Formula & Symmetry & System & Method & Remark & Result \\
\hline
Co$_4$Ni$_2$Pt$_3$ & C2/m, No. 12 & - & DFT-HSE06 & doubtful: the reference from which the result counts may be unsound & ΔE$_{mix}$ vs. P$\bar{3}$m1 Ni$_2$Pt and P$\bar{3}$m1 Co$_2$Pt -64.73 meV atom⁻¹ \\
CdZn$_3$S$_4$ & R3m, No. 160 & - & DFT-HSE06 & - & average volume per atom 21 A^3/atom \\
La$_2$Zn$_2$AsSbO$_2$ & P4mm, No. 99 & - & DFT-PBEsol & - & wavenumber of the lowest-lying optical phonon at the Brillouin zone centre (negative if imaginary) 56.04 cm^-1 \\
ScGaCu$_2$O$_4$ & P$\bar{6}$m2, No. 187 & superlattice with a 2 + 2 repeat & DFT-r2SCAN & - & theoretical density 5.331 g/cm^3; mean nearest-neighbour (NN) spacing 1.895 Å; unit-cell parameter a 3.099 Å; c-axis lattice parameter 22.90 Å; mean Sc–neighbor distance (6 nearest neighbors) 2.087 Å; mean Ga–neighbor distance (6 nearest neighbors) 2.034 Å \\
ScZnGaO$_4$ & Imma, No. 74 & - & DFT-HSE06 & - & computed E$_g$^dir 4.554 eV \\
InGeS$_3$ & C2/m, No. 12 & - & rVV10 & - & incompressibility 34 GPa \\
TaIrRhNi & Pmmm, No. 47 & - & SevenNet-l3i5 (machine-learned potential) & - & incompressibility 259 GPa \\
MgAl$_2$Se$_4$ & I422, No. 97 & - & DFT-HSE06 & - & computed E$_g$ 1.2 eV \\
Lu$_2$Ni$_2$Te & P$\bar{6}$m2, No. 187 & - & DFT-HSE06 & doubtful: it includes the strain energy of another functional's geometry & E$_{form}$ -0.8 eV per atom \\
MgIn2 & C2/c & - & DFT-r2SCAN & doubtful & average volume per atom 24 A^3/atom \\
Cd$_2$Al$_2$S$_2$Se$_3$ & P$\bar{3}$m1, No. 164 & keeping the Mg$_2$Al$_2$S$_2$Se$_3$ lattice & MGGAC & - & computed E$_g$ 1.6 eV \\
MoPt$_4$ & I4/m, No. 87 & - & DFT-HSE06 & - & average volume per atom 15 A^3/atom \\